Calculated properties

Calculations on Cr_V (next to 12 V and 2 Zn) in V₈Zn (space group #139) (1 in 24) with DFT (LDA) yield an electronic DOS in a window of about ±0.4 eV centered on the Fermi energy of 1.262 states/eV per atom. Calculations on S_Te[0] (site 1 of 3) in WMo₃S₂Te₆ (space group #25) (24-atom cell, from the pure elements) with r2SCAN+rVV10 yield a defect formation enthalpy ΔHf of -1.16 eV. With DFT-HSE06, we obtain for Au2AgZn4 (space group R-3m) an electronic DOS in a window of about ±0.2 eV centered on the Fermi energy of 0.226 states/eV per atom. Calculations on TiSiO₄ (titanium orthosilicate) (space group #216) with DFT-PBEsol yield a bulk modulus B of 117 GPa. Calculations on the (112̄0) facet of Sc₂TeSe (space group #187) (3.9 Å film) with DFT-r2SCAN yield an average nearest-neighbour interatomic distance of 2.694 Å, a vertical distance between the film's topmost and bottommost nuclei of 3.033 Å and a shortest interatomic contact of 2.636 Å. With AM05, we obtain for Co substituting for Fe in FeB (space group Cmcm) (1 in 12) (remark: doubtful: it includes the strain energy of another functional's geometry) a substitution energy of 0.20 eV. Calculations on the (100) surface of TbRh2B2C (space group I4/mmm) (5.6 Å film) with DFT-PBEsol yield a WF of 4.25 eV. Calculations on the (010) facet of Ba₂CaWO₆ (barium calcium tungstate) (space group #12) (11.8 Å film) with DFT-PBEsol yield an E_vac − E_CBM of 2.41 eV.